DFT results

Crystal	Symmetry	Method	Result
BaHg2	P6/mmm	r2SCAN	elastic constant (C11) 54.3 GPa; elastic constant (C12) 37.6 GPa; elastic constant (C13) 22.1 GPa; elastic constant (C33) 20.7 GPa; elastic constant (C44) 4.4 GPa
RuLiNa2F6	#14	r2SCAN	energy above hull 22 meV/atom; cohesive energy 4.14 eV/atom; density 3.92 g/cm³
C9H6O7Sr	P-1	r2SCAN+rVV10	bulk modulus 26 GPa
Sr5RaO6	#12	r2SCAN	mean electron effective mass 0.53 m_e
Cu3PdSc4	#123	r2SCAN	volume 17.2 Å³/atom
IrCoHf	#74	r2SCAN	resistivity times mean free path along worst axis 27.0 ×10⁻¹⁶ Ω m²; spin polarisation of current 13 %
BaBe2Si2O7	Pnma	HSE06	calculated least direct gap 7.61 eV; calculated band gap with spin-orbit coupling 7.60 eV
Mn3OF5	#10	r2SCAN+U	mean Bader charge (Mn) 1.74 e; mean Bader charge (O) -1.16 e; mean Bader charge (F) -0.81 e
RuLa2Ge	#11	r2SCAN	mean Bader basin volume (La) 24.6 Å³; mean Bader basin volume (Ru) 26.3 Å³; mean Bader basin volume (Ge) 26.8 Å³
IrLa6Te5	#12	r2SCAN+rVV10	net spin moment (with spin-orbit coupling) 1.17 μB per formula unit
AlNa3Te3	#14	r2SCAN+rVV10	nearest neighbours (Al–Te) 2.57 Å; nearest neighbours (Na–Te) 3.08 Å
Nb6BiTe8	#147	r2SCAN	calculated band gap with spin-orbit coupling 0.00 eV
CaBi2S4	Pnma	r2SCAN with spin–orbit coupling	valence spin splitting 0.00 meV; valence spin splitting coefficient α 0.00 eV Å; conduction spin splitting 0.00 meV; conduction spin splitting coefficient α 0.00 eV Å
Mn2ZrC2	#164	r2SCAN	bulk modulus 229 GPa
In2Mg2Te5	#164	r2SCAN+rVV10	formation energy -0.68 eV/atom
C14H7F4NO	P-1	r2SCAN+rVV10	calculated band gap 2.17 eV